Simulation summary

formula  case  method  zero-point correction to the co-adsorption energy of both molecules before reaction [eV]  zero-point correction to ΔE_r, non-interacting reactants to non-interacting products [eV]
fluorinated anatase TiO2(001) with 4.7 terminal F per nm²  etch step *TiF + *O + HF(g) + HF(g) → *TiF-F + *O-H + HF(g) (HF splitting its H-F bond over TiF and O, with a second HF as the proton's relay), 1.28 nm² slab cell  r2SCAN+rVV10  0.10  0.08